Computed values

OH-terminated m-HfO₂(-111) (terminal OH: 2.3 nm⁻², bridging OH: 2.3 nm⁻²), surface O atom (bonded to 2 H and Hf; 0.2 Å above the adsorbate-free surface's top heavy atom) beside intact adsorbed TiI4, surface coverage 0.76 nm⁻² by r2SCAN on r2SCAN+rVV10 geometries (remark: a bond of the surface opens) → ground-state q_Bader(O) -1.35 e, Bader charge of O with the core hole (hole charge included) -0.95 e
hydroxylated monoclinic ZrO₂ (-111) facet with 4.5 μ-OH groups per nm², surface O atom (bonded to 3 Zr, and to Si of the adsorbate; 0.6 Å below the adsorbate-free surface's top heavy atom) beside intact adsorbed Si(nPr)Cl3, surface coverage 0.75 nm⁻² by r2SCAN on r2SCAN+rVV10 geometries (remark: partly dissociated, with a bond stretched by over 18%; at best metastable, as a reacted form is lower; a bond of the surface opens) → ground-state q_Bader(O) -1.51 e, Bader charge of O with the core hole (hole charge included) -0.92 e
bare α-quartz SiO2(0001), closed by siloxane bridges, surface O atom (bonded to Si, and to Hf of the adsorbate; 0.1 Å above the adsorbate-free surface's top heavy atom) beside the adsorbed product of the step HfCl4 → HfCl3* + Cl*, coverage 0.70 per nm² by r2SCAN on r2SCAN+rVV10 geometries (remark: the product may have lower forms) → ground-state q_Bader(O) -1.48 e, Bader charge of O with the core hole (hole charge included) -0.86 e
adsorbate-free hexagonal La₂O₃(0001), surface O atom (bonded to O and 3 La; 1.5 Å below the adsorbate-free surface's top heavy atom) beside reacted XeF2 (split into Xe (on La) and 2 × F (on La)), surface coverage 0.83 nm⁻² by r2SCAN on r2SCAN+rVV10 geometries (remark: other products may be lower) → ground-state q_Bader(O) -0.76 e